Compound & Method & Remark & Result \\
\hline
interface between PtY and a-HfO$_2$ & r²SCAN & a learned potential made the glass; this method failed a lab check: effective work function on HfO₂ & effective work function (EWF) 3.46 eV \\
interface between Hf and a-ZrO$_2$ & r²SCAN & a learned potential made the glass; this method failed a lab check: effective work function on HfO₂ & effective work function (EWF) 3.73 eV \\
interface between Zr$_3$In and a-SiO$_2$ & r²SCAN & a learned potential made the glass & effective work function (EWF) 3.88 eV; vacuum work function of the separated metal slab 3.72 eV; work of separation with slabs frozen at the interface geometry 1.56 J/m² \\
interface between InTi and a-HfSiO$_4$ & r²SCAN & a learned potential made the glass; this method failed a lab check: effective work function on HfO₂ & effective work function (EWF) 4.13 eV \\
Al3La on amorphous ZrO2 & r²SCAN & a learned potential made the glass; this method failed a lab check: effective work function on HfO₂ & effective work function (EWF) 3.70 eV \\
interface between Au and a-HfO$_2$ & r²SCAN & a learned potential made the glass; this method failed a lab check: effective work function on HfO₂ & effective work function (EWF) 4.92 eV \\
interface between ScSi$_3$ and a-ZrO$_2$ & r²SCAN & a learned potential made the glass; this method failed a lab check: effective work function on HfO₂ & effective work function (EWF) 3.82 eV \\
Al3Sc on amorphous HfO2 & r²SCAN & a learned potential made the glass; this method failed a lab check: effective work function on HfO₂ & effective work function (EWF) 3.45 eV \\
interface between Ru$_3$Cu and a-Al$_2$O$_3$ & r²SCAN & a learned potential made the glass; this method failed a lab check: effective work function on HfO₂ & effective work function (EWF) 4.43 eV \\
IrY on amorphous HfSiO4 & r²SCAN & a learned potential made the glass; this method failed a lab check: effective work function on HfO₂ & effective work function (EWF) 3.72 eV \\
interface between GaZr and a-SiO$_2$ & r²SCAN & a learned potential made the glass & effective work function (EWF) 3.88 eV; vacuum work function of the separated metal slab 3.78 eV; work of separation with slabs frozen at the interface geometry 1.17 J/m² \\
interface between PtSr and a-SiO$_2$ & r²SCAN & a learned potential made the glass & effective work function (EWF) 3.05 eV; vacuum work function of the separated metal slab 2.41 eV; work of separation with slabs frozen at the interface geometry 1.96 J/m² \\
interface between Ir$_3$Mg and a-HfO$_2$ & r²SCAN & a learned potential made the glass; this method failed a lab check: effective work function on HfO₂ & effective work function (EWF) 4.10 eV \\
interface between Ti$_3$Mo and a-Al$_2$O$_3$ & r²SCAN & a learned potential made the glass; this method failed a lab check: effective work function on HfO₂ & effective work function (EWF) 3.84 eV \\
interface between CdZr and a-SiO$_2$ & r²SCAN & a learned potential made the glass & effective work function (EWF) 3.79 eV; vacuum work function of the separated metal slab 3.71 eV; work of separation with slabs frozen at the interface geometry 0.626 J/m² \\
AlAu on amorphous HfO2 & r²SCAN & a learned potential made the glass; this method failed a lab check: effective work function on HfO₂ & effective work function (EWF) 3.59 eV \\